| Formula | Case | Theory | Remark | Result |
|---|---|---|---|---|
| 2H-MoTe2 (P63/mmc) substitutionally doped with selenium to 2.6×10²⁰ cm⁻³ (1% of the tellurium sites) | bulk layered host at its undoped r2SCAN+rVV10 lattice constants, regularly spaced neutral dopants, without spin-orbit effects | LAK on r2SCAN+rVV10 geometries | not checked against measurements | height of the K conduction valley above the conduction band minimum, undoped host 0.171 eV; doping-induced change in the separation of the K conduction valley from the CB minimum -0.010 eV; E_v − E_v,K (undoped host) 0.025 eV; change on doping in the depth of the valence valley at K below the valence band edge 0.007 eV |
| Sb-doped 2H-MoTe2 (P63/mmc, 6.25% of Te sites substituted, 1.6×10²¹ cm⁻³) | bulk layered host at its undoped r2SCAN+rVV10 lattice constants, regularly spaced neutral dopants, without spin-orbit effects | LAK on r2SCAN+rVV10 geometries | not checked against measurements; its carriers are neither clearly free nor bound | height of the K conduction valley above the conduction band minimum, undoped host 0.171 eV; doping-induced change in the separation of the K conduction valley from the CB minimum 0.020 eV; E_v − E_v,K (undoped host) 0.025 eV |
| 2H-MoTe2 (P63/mmc) substitutionally doped with niobium to 5.4×10²⁰ cm⁻³ (4.17% of the molybdenum sites) | bulk layered host at its undoped r2SCAN+rVV10 lattice constants, regularly spaced neutral dopants, without spin-orbit effects | r2SCAN on r2SCAN+rVV10 geometries | not checked against measurements | height of the K conduction valley above the conduction band minimum, undoped host 0.139 eV; doping-induced change in the separation of the K conduction valley from the CB minimum 0.015 eV; E_v − E_v,K (undoped host) 0.071 eV; change on doping in the depth of the valence valley at K below the valence band edge -0.027 eV |
| 2H-MoS2 (P63/mmc) substitutionally doped with zirconium to 7.7×10²⁰ cm⁻³ (4.17% of the molybdenum sites) | bulk layered host at its undoped r2SCAN+rVV10 lattice constants, regularly spaced neutral dopants, without spin-orbit effects | HSE06 on r2SCAN+rVV10 geometries | not checked against measurements | height of the K conduction valley above the conduction band minimum, undoped host 0.001 eV; doping-induced change in the separation of the K conduction valley from the CB minimum 0.036 eV |